Ga4TeSe3 (Cm), isolated sheet, 2-layer | PBE0@PBE | computed minimum vertical band gap: 2.693 eV